{"formula": "BaAg4Sb2", "sg": "P4_2/mnm, #136", "xc": "HSEsol", "computed electronic band gap [eV]": 0.00}
{"formula": "Mg2Zn3Se4Te", "sg": "R3m", "case": "(11-20) surface, 8.2 Å film", "xc": "hybrid DFT (HSE06)", "valence band maximum below the vacuum level [eV]": 6.33}
{"formula": "Nb2Pd (101)", "sg": "I4/mcm, #140", "case": "t_film = 6.0 Å", "xc": "PET-MAD-S 1.6 (machine-learned potential)", "γ_surf [J/m2]": 2.24}
{"formula": "Ti6TaMoCu4", "sg": "I4/mmm, #139", "xc": "PET-OMat-S (machine-learned potential)", "largest normal-mode wavenumber at the simulation cell's Brillouin-zone center [1/cm]": 249.0}
{"formula": "Pb3SSeTe", "sg": "C2/m, #12", "xc": "hybrid DFT (HSE06)", "formation energy from the elements [eV atom⁻¹]": -0.53}
{"formula": "TaIrCo", "sg": "P6_3/mmc, #194", "xc": "MACE-MPA-0 (machine-learned potential)", "elastic modulus C44 [GPa]": 113.0, "Poisson's ratio (Voigt–Reuss–Hill average)": 0.317}
{"formula": "Ti5PdSb2", "sg": "C2/c, #15", "case": "substitutional Hf impurity at the Ti site (6-fold site), on 1 of 20 sublattice sites", "xc": "hybrid DFT (HSE06)", "density of states N(E) averaged over approximately E_F ± 0.4 eV [states/eV per atom]": 0.816}
{"formula": "NaCdPS4 (100)", "sg": "I-4, #82", "case": "t_film = 9.6 Å", "xc": "MACE-MPA-0 (machine-learned potential)", "γ_surf [J/m2]": 0.22}
{"formula": "Ta2W9Mo (10-10)", "sg": "P-3m1, #164", "case": "t_film = 11.6 Å", "xc": "DFT (r2SCAN)", "mean nearest-neighbor separation [angstrom]": 2.657, "height difference between the highest and lowest nuclei in the film [angstrom]": 10.25, "shortest interatomic contact [angstrom]": 2.535}
{"formula": "RbLiRhF6 (11-20)", "sg": "P312, #149", "case": "t_film = 10.5 Å", "xc": "hybrid DFT (HSE06)", "computed electronic band gap [eV]": 0.97}
{"formula": "PbCuF4", "sg": "C2/m", "case": "(010) surface, 11.5 Å film", "xc": "optPBE-vdW", "valence band maximum below the vacuum level [eV]": 7.25}
{"formula": "BaPtSi3", "sg": "I4mm", "case": "(100) surface, 4.4 Å film", "xc": "DFT-PBEsol", "γ_surf [J/m2]": 0.99}
{"formula": "Ta4V3", "sg": "P6/mmm, #191", "case": "neutral Ta vacancy (14-fold site), calculated in a cell of 28 atoms", "xc": "rev-vdW-DF2", "density of states N(E) averaged over approximately E_F ± 0.4 eV [states/eV per atom]": 1.117}
{"formula": "Ti4AuAsN2 (11-20)", "sg": "P-6m2, #187", "case": "t_film = 7.7 Å", "xc": "r2SCAN+D3(BJ)-ATM", "work function Φ [eV]": 3.70}
{"formula": "MgZrNi2Bi2", "sg": "I-42d", "xc": "DFT-PBEsol", "formation energy from the elements [eV atom⁻¹]": -0.41}
{"formula": "HfTi2NbN4", "sg": "P4mm, #99", "case": "substitutional B impurity at the N site (next to 1 Hf, 4 Nb and 1 Ti), on 1 of 16 sublattice sites", "xc": "r2SCAN+SOC", "remark": "doubtful: it includes the strain energy of another functional's geometry", "energy of substitution [eV]": 1.20}
{"formula": "SrCa5Ir2O12", "sg": "P1, #1", "xc": "DFT (LDA)", "total magnetic moment per atom [μ_B/atom]": 0.00}
{"formula": "Pd3Au4", "sg": "Immm", "xc": "EAM (force field)", "atomic volume [Å³ per atom]": 16.0}
{"formula": "Ba2Cd2P2BrCl", "sg": "Pm", "xc": "rev-vdW-DF2", "energy of mixing ΔE_mix (reference states: BaCdPCl and BaCdPBr, both in space group R3m) [meV per atom]": 1.195}
{"formula": "Sc2MnRh3 (010)", "sg": "Cmmm, #65", "case": "t_film = 6.6 Å", "xc": "DFT-PBEsol", "density of states N(E) averaged over approximately E_F ± 0.2 eV [states/eV per atom]": 0.725, "spin polarisation near the Fermi level [%]": 8.59, "maximum local spin moment [μB]": 3.329}
{"formula": "Ca4MgTe5", "sg": "Immm, #71", "xc": "DFT-PBEsol", "hole eff. mass (directional harmonic avg.) [m₀]": 0.336, "G_Hill [GPa]": 25.59, "Young's modulus (Voigt–Reuss–Hill average) [GPa]": 63.79, "largest normal-mode wavenumber at the simulation cell's Brillouin-zone center [1/cm]": 214.2, "Poisson's ratio (Voigt–Reuss–Hill average)": 0.246, "aggregate compressional wave velocity V_P [km s⁻¹]": 4.100}
{"formula": "Mg4Cd4S4Te3Se", "sg": "I4/mmm, #139", "xc": "DFT (r2SCAN)", "density of states N(E) averaged over approximately E_F ± 0.4 eV [states/eV per atom]": 0.107}
{"formula": "HfZrS2Te2", "sg": "C2/m", "xc": "MS-PBEl", "remark": "doubtful: it includes the strain energy of another functional's geometry", "formation energy from the elements [eV atom⁻¹]": -1.19}
{"formula": "Ti2RuSi2", "case": "(100) film, about 9 Å thick (on the ordered crystal's own axes), with Hf for the outermost Ti", "xc": "hybrid DFT (HSE06)", "work function Φ [eV]": 4.06}
{"formula": "RbBr2Cl (010)", "sg": "Cm, #8", "case": "t_film = 10.2 Å", "xc": "DFT-PBEsol", "remark": "doubtful", "mean nearest-neighbor separation [angstrom]": 2.666, "height difference between the highest and lowest nuclei in the film [angstrom]": 8.130, "shortest interatomic contact [angstrom]": 2.467}
{"formula": "Co2Ni2Cu3", "sg": "R-3m, #166", "xc": "SevenNet-0 (machine-learned potential)", "atomic volume [Å³ per atom]": 11.2}
{"formula": "Cd3Y4Ag", "sg": "P4/mmm", "xc": "DFT-PBEsol", "computed electronic band gap [eV]": 0.00}
{"formula": "SrCaNi4Sn2", "sg": "P-6m2, #187", "xc": "DFT-PBEsol", "bulk modulus K [GPa]": 68}
{"formula": "Cd4HfSn3O12", "sg": "P-1, #2", "xc": "DFT-PBEsol", "formation energy from the elements [eV atom⁻¹]": -1.79}
{"formula": "MoPt3", "sg": "Pmmm", "case": "(110) surface, 4.5 Å film", "xc": "DFT (r2SCAN)", "density of states N(E) averaged over approximately E_F ± 0.2 eV [states/eV per atom]": 0.810}
{"formula": "Sr4MoWO8", "sg": "Cmmm, #65", "xc": "DFT (r2SCAN)", "calculated density [g/cc]": 6.267, "mean nearest-neighbor separation [angstrom]": 2.125, "unit cell dimension a [angstrom]": 5.612, "b-axis lattice constant [angstrom]": 12.77, "c-axis lattice parameter [angstrom]": 5.606, "average nearest-neighbor distance around Mo (CN = 6) [angstrom]": 2.061}
{"formula": "L10 AuCu", "sg": "P4/mmm, #123", "case": "substitutional Ag impurity at the Au site, Ag doping level: 25%", "xc": "DFT (r2SCAN)", "unit cell dimension a [angstrom]": 2.836, "c-axis lattice parameter [angstrom]": 3.604, "doped-site bond distance d_avg, averaged over the 12 nearest neighbours [angstrom]": 2.743, "lattice volume change on a per-atom basis [%]": -0.265}